First-principles data

| compound | symmetry | theory | remark | highest-frequency Γ mode without LO–TO splitting [1/cm] |
|---|---|---|---|---|
| bismuth oxyselenide | I4/mmm | GGA-PBE | without LO-TO splitting | 417 |